Simulation summary

Zr6CBr12 (space group R-3, no. 148) by r²SCAN -> computed electronic band gap 0.49 eV
MoB2O6 (space group C2, no. 5) by HSE -> computed electronic band gap 5.81 eV